Calculated properties

wurtzite aluminum nitride, antimony substituting for nitrogen (Sb_N), charge +2, spin 1, about Cs symmetry, nucleus: Al with 3 N at 1.83 to 1.86 Å and 1 Sb at 2.48 Å, 2.48 Å from the atom with the most spin, mean of 2 alike / HSE06 (remark: the isotropic part lacks core polarization) / principal ²⁷Al hyperfine value (smallest in size): -4.93 MHz / principal ²⁷Al hyperfine value (middle in size): -5.25 MHz / principal ²⁷Al hyperfine value (largest in size): 12.5 MHz
a parallel bilayer of MoSi2N4 in AbBcBbA AbBcBbA stacking, at +2% biaxial strain, sites lettered from the bottom, anions in capitals / r2SCAN+rVV10 (remark: not checked against measurements) / energy relative to AbBcBbA BcCaCcB stacking: 71.31 meV per unit cell / interlayer spacing between the facing atomic planes: 3.528 Å
SiF₄ on a Si₀.₅Ge₀.₅(100) slab with Si-bound OH and Ge-bound H on each dimer, on alternating sides of the row, molecularly adsorbed at 0.82 per nm² / r2SCAN+rVV10 (remark: one random arrangement of the alloy) / net Bader charge on the adsorbate: -0.06 e / vacuum level shift on adsorption: 0.13 eV
gaseous LaH(NEtMe)2, name: bis(ethylmethylamido)hydridolanthanum / ωB97M-V without VV10//ωB97X-D3(BJ) / dipole moment: 2.64 D